| compound | symmetry | system | theory | remark | result |
|---|---|---|---|---|---|
| B4 C1 | Cm | Pt interstitial | r2SCAN with HSE06 band edges | a lower state may be missing | upper limit of the stable charge-state range 2 e; lowest stable charge state -2 e |
| Si(100)-(2×1), with one OH and one H on each dimer, and every OH on the same side of the row | - | recoil ejection of SiH from the surface, kick along the outward normal to the group SiH as a whole, which has 3 Si-Si bonds to the surface and whose Si lies 2.04 Å below the highest atom, 1.18 nm² cell at 0 K | RPBE on r2SCAN geometries | the same calculation in r2SCAN missed its lab check on differences between elements' cohesive energies | frozen-geometry removal energy E_rem of neutral SiH 6.24 eV |
| 2H-AlN | - | Ni substituting for Al, charge +1, spin 1, about C3v symmetry, nucleus: Al with 4 N at 1.87 to 1.94 Å, 3.13 Å from the atom with the most spin, mean of 3 alike | DD-PBE0 on HSE06 geometries | may be spin-contaminated; the isotropic part lacks core polarization | a_iso(²⁷Al) 7.26 MHz; ²⁷Al anisotropic hyperfine constant b (A∥ = a + 2b) 0.52 MHz |
| Ru(cyclo[CCHCHCHCH]) adsorbed on Al/Ru-terminated RuAl(110) | - | - | RPBE//rev-vdW-DF2 | the same calculation in rev-vdW-DF2 missed its lab check; an adsorbate's ring lies on the surface, and has nearly left its metal | formation energy w.r.t. Ru(s) + CH4(g) + H2(g) 7.02 eV |